formula  space group  case  theory  remark  result
Y5IrZn4 (110)  P4/mmm, No. 123  7.4-Å-thick slab  HSE12  -  density of states N(E) averaged over approximately E_F ± 0.2 eV 0.564 states/eV per atom
Ag5Al6  C2/m  -  EAM (force field)  without LO-TO splitting  ω_max(Γ) 287 1/cm
Sn5TeSe5  P-1, No. 2  neutral Se antisite on the Sn site (SeSn) (site 1 of 3), supercell of 33 atoms  optB88-vdW  -  density of states N(E) averaged over approximately E_F ± 0.4 eV 0.415 states/eV per atom
ZrIr2Zn  Fm-3m, No. 225  neutral vacant Ir site (VIr), 32-atom simulation cell, with respect to the elemental phases  HSE  doubtful: it includes the strain energy of another functional's geometry  E_f 1.98 eV
KCuS  P63/mmc  neutral S-on-Cu antisite, 24-atom cell  r²SCAN  -  calculated widest DOS gap near the Fermi level E_F 0.362 eV; calculated HOMO-LUMO gap 0.000 eV
Tl2PtCl6 (thallium hexachloroplatinate)  Fm-3m, No. 225  (111) face, 22.4-Å-thick slab  r²SCAN  -  specific surface energy 0.09 J m⁻²
cubic calcium metasilicate perovskite  -  Pb-for-Ca substitution (PbCa), x_Pb = 7.14%  HSE  -  unit-cell edge length a 3.578 Å; mean distance between the dopant and its 12 nearest neighbours 2.582 Å; volume change per atom 0.874 %
c-AsB  -  zinc substituting for boron, 1/16 substitution  PET-OMat-S (machine-learned potential)  -  substitution energy 1.08 eV
Hg4AgPd4  I4/mmm, No. 139  -  MACE-MPA-0 (machine-learned potential)  -  Hill shear modulus 23.85 GPa; Hill-averaged Young's modulus 65.74 GPa; elastic stiffness coefficient c11 116.4 GPa; elastic stiffness coefficient c12 69.61 GPa; elastic stiffness coefficient c13 79.59 GPa; elastic stiffness coefficient c33 119.3 GPa
Mg2Sc3Pd4  P-3m1  -  GGA-PBEsol  -  density of states N(E) averaged over approximately E_F ± 0.2 eV 0.770 states/eV per atom; Hill shear modulus 20.04 GPa; Hill-averaged Young's modulus 56.19 GPa; elastic stiffness coefficient c11 153.3 GPa; elastic stiffness coefficient c12 84.63 GPa; elastic stiffness coefficient c13 58.65 GPa
wurtzite gallium phosphide  P63mc, No. 186  Ta-for-Ga substitution (TaGa), 1 out of 18  GGA-PBEsol  -  total spin moment per cell 1.999 Bohr magnetons; maximum local spin moment 0.949 Bohr magnetons
PtAuAgZn  P4mm, No. 99  -  GGA-PBEsol  -  E_f -0.24 eV/atom
TaTi3Si2Ge2  Pmm2, No. 25  Mo-for-Ta substitution (MoTa), 1 out of 4  r²SCAN  -  unit-cell edge length a 3.616 Å; lattice constant b 4.546 Å; c lattice constant 7.489 Å; mean distance between the dopant and its 12 nearest neighbours 2.802 Å; volume change per atom -0.576 %
pilsenite (Bi4Te3)  -  Cd-for-Bi substitution (CdBi) (3-fold site), 1 out of 16  vdW-DF3-opt2  -  substitution energy 0.87 eV
ScTi2Zn6 (10-10)  P6/mmm, No. 191  19.1-Å-thick slab  rev-vdW-DF2  doubtful: it includes the strain energy of another functional's geometry  specific surface energy 1.68 J m⁻²
Ni2ZnSn4  C2/m, No. 12  -  HSE  -  density of states N(E) averaged over approximately E_F ± 0.4 eV 0.298 states/eV per atom